| compound | case | functional | remark | result |
|---|---|---|---|---|
| fluorinated α-Al₂O₃(0001) with 10.2×10¹⁴ F/cm² | ligand transfer F* + SiHCl(CH3)2 → Cl* + SiHF(CH3)2, which hands Cl to a top Al atom (originally bonded to 2 O and 2 F), 1.37 nm² cell | r²SCAN+rVV10 | not checked against measurements; the starting site has a lower form | energy of the most strongly bound state found (relative to the separated reactants) -1.31 eV; reaction energy (from the most strongly bound state found to the separated products) 1.12 eV |
| (112̄0)-oriented α-AlF₃ | ligand transfer F* + SiHCl(CH3)2 → Cl* + SiHF(CH3)2, which hands Cl to a top Al atom (originally bonded to 5 F), 1.39 nm² cell | ωB97M-V//r²SCAN+rVV10 | not checked against measurements | energy of the most strongly bound state found (relative to the separated reactants) -1.56 eV |